{"formula": "polar o-HfO2 co-doped on the cation sublattice with Ba (3.12%) and Ta (6.25%)", "case": "cell and ions relaxed to zero stress, single Hf29Ta2BaO64 SQS cell", "xc": "r2SCAN+rVV10", "direction-averaged clamped-strain static permittivity": 22.5, "static dielectric tensor component ε11 at fixed strain, with 1 along the long axis a": 20.2, "constant-strain static dielectric constant, b-axis component": 25.0, "polar-axis (c) static dielectric constant, strain-clamped": 22.5}